Simulation summary

* Mn_3 on clean TaC(100), without surface reaction: r²SCAN+rVV10 (remark: this method missed its lab check; its magnetic state differs between methods) ΔE(upright or heaped − flat-lying) 0.90 eV
* a 4-atom Nb cluster on monolayer MoSe2, unreacted with the surface: rev-vdW-DF2 (remark: the same calculation in r2SCAN+rVV10 missed its lab check) ΔE(upright or heaped − flat-lying) -0.50 eV
* Zn_2 cluster on α-cristobalite SiO₂(101) (2.4 OSiMe3/nm², 2.4 OH/nm²), without surface reaction: HSE06+D3(BJ)//r²SCAN+rVV10 (remark: the same calculation in r2SCAN+rVV10 missed its lab check; may include a change of the surface itself; an atom lies within the surface; the flat form isn't level) ΔE(upright or heaped − flat-lying) -0.02 eV
* a 2-atom Re cluster on monolayer h-BN, unreacted with the surface: r²SCAN+rVV10 (remark: this method missed its lab check; the flat form may be barely stable, or a saddle) ΔE(upright or heaped − flat-lying) -0.17 eV
* Sb_6 on clean GaAs(110), without surface reaction: GGA-PBEsol (remark: the same calculation in r2SCAN+rVV10 missed its lab check) ΔE(upright or heaped − flat-lying) -0.45 eV
* Sb_5/TiO₂(110) (rutile, clean surface), without surface reaction: GGA-PBEsol (remark: the same calculation in r2SCAN+rVV10 missed its lab check; depends on the slab's thickness) ΔE(upright or heaped − flat-lying) -0.91 eV
* 6-atom rhenium cluster on the (110) surface of molybdenum, without surface reaction: RPBE (remark: the same calculation in r2SCAN+rVV10 missed its lab check) ΔE(upright or heaped − flat-lying) 0.74 eV
* 4-atom antimony cluster supported on hydroxylated α-Al₂O₃(0001) bearing 15.3 bridging OH per square nanometre, without surface reaction: rev-vdW-DF2 (remark: the same calculation in r2SCAN+rVV10 missed its lab check; the flat form isn't level) ΔE(upright or heaped − flat-lying) -1.71 eV
* 4-atom silver cluster on the (111) surface of rhodium, without surface reaction: r²SCAN+rVV10 (remark: this method missed its lab check; the slab's magnetism may be an artefact) ΔE(upright or heaped − flat-lying) 0.90 eV
* Pd_3 on clean TiC(100), without surface reaction: GGA-PBEsol (remark: the same calculation in r2SCAN+rVV10 missed its lab check) ΔE(upright or heaped − flat-lying) 1.84 eV
* a 2-atom Rh cluster on bare monoclinic WO3(001), unreacted with the surface: HSE06+D3(BJ)//r²SCAN+rVV10 (remark: the same calculation in r2SCAN+rVV10 missed its lab check; an atom lies within the surface; the program warned about an electronic state) ΔE(upright or heaped − flat-lying) 0.26 eV
* 3-atom Mg cluster on TiN(111) capped by 1 ML NH occupying the N sites of the following layer, without surface reaction: r²SCAN+rVV10 (remark: this method missed its lab check; an idealized termination) ΔE(upright or heaped − flat-lying) 0.75 eV
* 3-atom Bi cluster on the β-Si₃N₄(10-10) surface terminated by 4.5 NH₂ and 4.5 NH per nm², without surface reaction: GGA-PBEsol (remark: the same calculation in r2SCAN+rVV10 missed its lab check) ΔE(upright or heaped − flat-lying) -0.17 eV
* Sn_3 on clean NiAl(110), without surface reaction: r²SCAN+rVV10 (remark: this method missed its lab check) ΔE(upright or heaped − flat-lying) 1.44 eV
* Sb_4 on clean Ge(100)-p(2×2) with buckled dimers, without surface reaction: HSE06+D3(BJ)//r²SCAN+rVV10 (remark: the same calculation in r2SCAN+rVV10 missed its lab check) ΔE(upright or heaped − flat-lying) 0.42 eV
* 3-atom zinc cluster on the (100) surface of copper, without surface reaction: r²SCAN+rVV10 (remark: this method missed its lab check) ΔE(upright or heaped − flat-lying) 1.29 eV
* Mn_2/CH₃–Si(111) (one CH₃ on each top-layer Si atom), without surface reaction: HSE06+D3(BJ)//r²SCAN+rVV10 (remark: the same calculation in r2SCAN+rVV10 missed its lab check; may include a change of the surface itself; an atom lies within the surface; another search's cluster is lower in this method; rests on an intact structure that is metastable against reacting with the surface; the flat form isn't level) ΔE(upright or heaped − flat-lying) -0.71 eV
* Zn_6 on clean RuAl(110), without surface reaction: GGA-PBEsol (remark: the same calculation in r2SCAN+rVV10 missed its lab check; a larger cell may hold a lower, longer shape) ΔE(upright or heaped − flat-lying) 1.78 eV
* a 3-atom Mn cluster on hydroxylated monoclinic HfO2(-111), with 2.3 terminal OH and 2.3 bridging OH per nm², unreacted with the surface: r²SCAN+rVV10 (remark: this method missed its lab check) ΔE(upright or heaped − flat-lying) 0.75 eV
* Pd_6 cluster on clean Si-Co-Si-trilayer-terminated CoSi₂(111), without surface reaction: r²SCAN+rVV10 (remark: this method missed its lab check; a larger cell may hold a lower, longer shape; the flat form isn't level) ΔE(upright or heaped − flat-lying) 0.85 eV
* adsorbed Sb3 cluster on fully H-capped 4H-SiC(0001) (one Si–H bond per top-layer Si), without surface reaction: rev-vdW-DF2 (remark: the same calculation in r2SCAN+rVV10 missed its lab check) ΔE(upright or heaped − flat-lying) 0.03 eV
* Mg_5/β-Mo₂N(001) (bare surface), without surface reaction: RPBE (remark: the same calculation in r2SCAN+rVV10 missed its lab check; a larger cell may hold a lower, longer shape) ΔE(upright or heaped − flat-lying) 0.75 eV
* a 3-atom Zn cluster on bare wurtzite ZnO(10-10), unreacted with the surface: GGA-PBEsol (remark: the same calculation in r2SCAN+rVV10 missed its lab check; the flat form isn't level) ΔE(upright or heaped − flat-lying) 0.10 eV
* Sb_6 on clean ZrN(100), without surface reaction: GGA-PBEsol (remark: the same calculation in r2SCAN+rVV10 missed its lab check; the flat form isn't level) ΔE(upright or heaped − flat-lying) 0.25 eV